{"formula": "Ti2TaMn", "sg": "I4/mmm", "xc": "MN15-L", "density of states within about 0.2 eV of the Fermi energy [states/eV per atom]": 1.083}
{"formula": "InCoMn2N", "sg": "P4/mmm", "case": "+2% (001) biaxial strain, out-of-plane dimension fixed", "xc": "r2SCAN", "density of states within about 0.2 eV of the Fermi energy [states/eV per atom]": 0.586, "spin polarization near E_F [%]": -65.31, "largest local spin magnetic moment μ_spin [μ_B]": 3.094}
{"formula": "SnDyO", "sg": "P4/nmm", "xc": "PBEsol+U", "remark": "not the ground state", "density of states within about 0.2 eV of the Fermi energy [states/eV per atom]": 0.205, "spin polarization near E_F [%]": -2.14, "largest local spin magnetic moment μ_spin [μ_B]": 4.938}
{"formula": "RuAl3", "sg": "P63/mmc", "xc": "r2SCAN+rVV10", "density of states within about 0.2 eV of the Fermi energy [states/eV per atom]": 0.243}